We ran rev-vdW-DF2 on the reaction Mo(N(CH3)2)2(NH2)* → Mo(N(CH3)2)2(NH)* + H* on Mo/N-terminated β-Mo2N(001) (remark: this method puts whole depositions too far uphill) and found that its reaction energy at infinite separation of the adsorbed species is -0.22 eV. When the reaction AcOH → C2H4O2* (in which the surface's Si-Si bond parts; AcOH = acetic acid) on Si(100)-(2×1) with two H per dimer, one on each dimer atom (in-plane cell area 1.18 nm²) is calculated with rev-vdW-DF2//r²SCAN+rVV10 (remark: not checked against measurements), the reaction energy from the separated reactants to the adsorbed products, with the surface annealed is -0.58 eV.